First-principles data

Crystal; Symmetry; System; Method; Bulk elastic modulus [GPa]
Mo₂WCo₅Ni₄; Pmm2; -; SevenNet-l3i5 (machine-learned potential); 274
KAgMnCl₆; P312; -; MACE-MPA-0 (machine-learned potential); 11
Zr2Ru3Ni; R-3m; -; SevenNet-l3i5 (machine-learned potential); 189
Fe₂NiSi; P4/mmm; -; GGA-PBEsol; 225
EuPt₅; P6/mmm; -; PET-OMat-S (machine-learned potential); 163
Sr2IrGe; R3m; -; DFT-LDA; 38
Cu₁₃Co₂; C2/m; -; PET-OMat-S (machine-learned potential); 148
Fe2PdAlC; P4/mmm; -; PET-OMat-S (machine-learned potential); 168
PbAgTeF; P4/nmm; -; SOGGA; 62
MgLu₂B₆; P6₃/mmc; -; GGA-PBEsol; 174
Ir₂B₃; P6₃/mmc; on the lattice of Co2B3; HSE; 816
In2Ni3As; R-3m; -; PET-OMat-S (machine-learned potential); 113
NbNi4Al; F-43m; -; r²SCAN; 215
CdSnMg2Te4; I-4; -; PET-MAD-S 1.6 (machine-learned potential); 34
B₄As₃N; P4̄3m; -; DFT-LDA; 180
Zr₂FeSi₃; P6₃/mmc; -; r²SCAN; 176
NiAg₈; I4/mmm; -; GGA-PBEsol; 126
Ga₅PAs₂Sb₂; I4̄m2; -; PET-OMAD-S+D3(BJ) (machine-learned potential); 65
ZrSc2Pt3Cd3; Amm2; -; PET-OMAD-S (machine-learned potential); 119
Sc4TaCd5; P4/mmm; -; r²SCAN; 82
Ga₂B₄AsSb₅; Pmm2; -; r²SCAN; 85
In₃Bi₃Te₅Se; Cm; -; GGA-PBEsol; 32
MgMn₅Se₆; P6̄2m; -; PET-OMat-S (machine-learned potential); 51
MoCo; Pm3̄m; on the lattice of TiCo; r²SCAN; 247